Simulation summary

Compound & Space group & System & Theory & Remark & Result \\
\hline
hexagonal La2O3 & P-3m1 & N on O's site next to a vacancy of O & HSE & a level of N_O–v_O may be missing & (0/-) charge transition level above the VBM 4.32 eV; (0/-) charge transition level below the CBM 0.99 eV; (-/2-) charge transition level above the VBM 5.14 eV; (-/2-) charge transition level below the CBM 0.17 eV; (2-/3-) charge transition level above the VBM 5.20 eV; (2-/3-) charge transition level below the CBM 0.11 eV \\
AlCu$_{2}$GaO$_{4}$ & P$\bar{3}$m1 & silicon atom occupying a gallium lattice site & DD-RSH-CAM & - & (+/0) charge transition level above the VBM 3.60 eV; (+/0) charge transition level below the CBM 0.09 eV \\
diamond cubic Si & Fd-3m & In on Si's site next to interstitial Ni & HSE & - & (+/0) charge transition level above the VBM 0.12 eV; (+/0) charge transition level below the CBM 1.02 eV; (0/-) charge transition level above the VBM 0.65 eV; (0/-) charge transition level below the CBM 0.49 eV \\
In7GeIrO8 & F-43m & Ir vacancy & DD-RSH-CAM & - & (2+/+) charge transition level above the VBM 0.22 eV; (2+/+) charge transition level below the CBM 1.38 eV; (+/0) charge transition level above the VBM 1.60 eV; (+/0) charge transition level below the CBM 0.00 eV \\
RbLiHfS3 & Cmcm & Nb on Hf's site & r2SCAN with HSE06 band edges & - & (+/0) charge transition level above the VBM 1.43 eV; (+/0) charge transition level below the CBM 1.08 eV; (0/-) charge transition level above the VBM 1.86 eV; (0/-) charge transition level below the CBM 0.65 eV; (-/2-) charge transition level above the VBM 2.46 eV; (-/2-) charge transition level below the CBM 0.05 eV \\
GaMg$_{2}$N$_{4}$Sb & Pmn2$_{1}$ & silicon atom occupying an antimony lattice site & HSE & further charges may be stable & (+/0) charge transition level above the VBM 0.14 eV; (+/0) charge transition level below the CBM 2.50 eV; (0/-) charge transition level above the VBM 0.89 eV; (0/-) charge transition level below the CBM 1.76 eV \\
Bi$_{4}$S$_{5}$Se & C2/m & selenium monovacancy & DD-RSH-CAM & further charges may be stable & (2+/0) charge transition level above the VBM 0.37 eV; (2+/0) charge transition level below the CBM 0.53 eV \\
Nb$_{2}$NiRuSn$_{2}$ & I$\bar{4}$2d & ruthenium monovacancy & HSE & - & (2+/+) charge transition level above the VBM 0.54 eV; (2+/+) charge transition level below the CBM 0.03 eV; (+/0) charge transition level above the VBM 0.57 eV; (+/0) charge transition level below the CBM 0.00 eV \\